First-principles data

formula; system; method; remark; E_rel (refs. bulk P42/mnm rutile and free HCl, 0 K) [meV per cation]; energy of the parent bulk crystal relative to bulk rutile (P42/mnm) [meV per cation]
free-standing (101)-oriented anatase TiO₂ film (I41/amd, 4 cation layers thick); (2×1) surface cell of 39 Å², 2 HCl adsorbed per side; r2SCAN on r2SCAN+rVV10 geometries; "not checked against measurements; these methods wrongly put other TiO2 phases below rutile"; -126.3; -42.5